We ran PBE0@PBE on the (010) surface of SiGe2N4 [P21/m] (6.0 Å film) and found that its ionisation energy is 7.44 eV.

We ran HSE06@PBE on a (010)-oriented film of Cd₂SnO₄ (dicadmium stannate) (about 10 Å thick, with Zn for the outermost Cd) and found that its ionisation energy is 8.03 eV.

When the (0001) surface plane of Bi₂O₃ (bismuth sesquioxide) [R3̄c] (9.2 Å film) is calculated with HSE06@PBE, the ionisation energy is 4.91 eV.

We ran HSE06@PBE on a (111)-oriented cubic strontium difluoride surface (16.6 Å film) and found that its ionisation energy is 9.53 eV. Experiment gives SrF2 (Fm-3m) an ionisation energy of 10.96 eV (printed as work function, counted from valence band top).

We ran HSE06@PBE on a (010)-oriented Cs₂KRbS₆ surface [Cm] (7.6 Å film) and found that its ionisation energy is 5.03 eV.

We ran PBE on a freestanding sheet of CrOCl (chromium(III) oxide chloride) and found that its ionisation energy is 5.46 eV.

We ran PBEsol on the (100) surface of Cs2LiVS4 [Fddd] (7.3 Å film) and found that its ionisation energy is 3.87 eV.

We ran HSE06 on a sheet of BiSbTe3 [C2/m] (1 layer) and found that its ionisation energy is 5.43 eV.

We ran LDA on a freestanding sheet of CdI2-type stannic selenide (4 layers) and found that its ionisation energy is 5.88 eV.

We ran LDA on a (112̄0)-oriented ScTlSe₂ surface [R3̄m] (7.8 Å film) and found that its ionisation energy is 5.04 eV.

When a (100)-oriented Al₅P₂As₃ surface [I4̄m2] (4.0 Å film) is calculated with PBEsol, the ionisation energy is 5.62 eV.

When the (11-20) surface of Sn3Si [P3m1] (6.6 Å film, hydrogen-capped) is calculated with PBE, the ionisation energy is 5.08 eV.